Task: estimate the r2SCAN meta-GGA result for Pd substituting for Ge in ZrGeO4 (space group I41/a) (1 in 4).
Answer: substitution energy 5.67 eV